DFT results

formula & space group & system & method & isotropic hyperfine parameter A$_{iso}$ of ¹⁴N [MHz] & dipolar hyperfine coupling T of ¹⁴N (A∥ = A$_{iso}$ + 2T) [MHz] & ¹⁴N nuclear quadrupole coupling constant [MHz] & Voronoi spin population of the atom [electrons] \\
\hline
wurtzite aluminum nitride & P6$_3$mc, No. 186 & Mo-for-Al substitution, charge +1, spin 1, about C3v symmetry, nucleus: N with 3 Al at 1.90 to 1.92 Å and 1 Mo at 1.96 Å, 1.96 Å from the atom with the most spin, mean of 3 alike & PBEsol on HSE06 geometries & -1.75 & 1.32 & -0.44 & 0.083 \\